| Formula | Symmetry | Functional | net spin moment [Bohr magnetons per atom] |
|---|---|---|---|
| Y5Te4Se4 | C2/m, #12 | r²SCAN+rVV10 | 0.00 |
| Fe6AlB6 | Cmmm, #65 | DFT (r2SCAN) | 0.83 |
| Ca4HfN4 | Cmcm | DFT (r2SCAN) | 0.00 |
| Pd2Cu5Hg2 | Cmmm, #65 | DFT (r2SCAN) | 0.00 |
| ordered Cd0.5Zn0.5GeAs2 | I-4, #82 | DFT (r2SCAN) | 0.00 |
| CsCu6O8 | Cmmm, #65 | DFT (r2SCAN) | 0.00 |
| PbZrO3 | Pbam | DFT (r2SCAN) | 0.00 |
| SrTh3RuS3 | Pm-3m, #221 | r²SCAN+rVV10 | 0.00 |
| KBaZrSbO6 | P4/mmm | DFT (r2SCAN) | 0.00 |
| NaTeO3F | P2_1/c, #14 | r²SCAN+rVV10 | 0.00 |
| Ca2Pd2Ge | Cmce, #64 | r²SCAN+rVV10 | 0.00 |
| CaBe2As2 | I4/mmm, #139 | r²SCAN+rVV10 | 0.00 |
| Ba3Nb6Si4O26 | P31m, #157 | DFT (r2SCAN) | 0.00 |
| K6O(SO4)2 | Fm-3m, #225 | hybrid DFT (HSE06) | 0.00 |
| Ti4Ru3 | R-3 | DFT (r2SCAN) | 0.00 |
| ferroelectric perovskite CdTiO3 | Pna2_1, #33 | DFT (r2SCAN) | 0.00 |
| HfTe | P4/nmm | r²SCAN+rVV10 | 0.00 |
| alpha-HfW2O8 | - | hybrid DFT (HSE06) | 0.00 |
| Na3AgO | Pm-3m, #221 | hybrid DFT (HSE06) | 0.00 |
| ScIn2Te4 | Cmmm, #65 | DFT (r2SCAN) | 0.00 |
| Hf2TiC2 | C2/m | DFT (r2SCAN) | 0.00 |
| Ti6GaGe5Sb4Te2 | Pmm2, #25 | DFT (r2SCAN) | 0.00 |
| Sc3Ag2Zn2 | I4mm, #107 | DFT (r2SCAN) | 0.00 |
| Ba2Zr2Al7Bi | P-3m1, #164 | DFT (PBEsol) | 0.00 |
| HfSn2 | P6_222, #180 | hybrid DFT (HSE06) | 0.00 |
| PtZn15Sn8Si8P32 | P-4, #81 | DFT (r2SCAN) | 0.00 |
| TlSbSi2Se6 | C2/c, #15 | r²SCAN+rVV10 | 0.00 |
| Li2LaSi2C | I4/mmm, #139 | DFT (PBEsol) | 0.00 |
| CoRh6Pd | Fm-3m, #225 | DFT (r2SCAN) | 0.69 |
| Hf2SnO6 | Pbcn, #60 | DFT (r2SCAN) | 0.00 |
| BaMgSbF | P4/nmm, #129 | r²SCAN+rVV10 | 0.00 |
| MgNbRhZn | F-43m, #216 | DFT (r2SCAN) | 0.00 |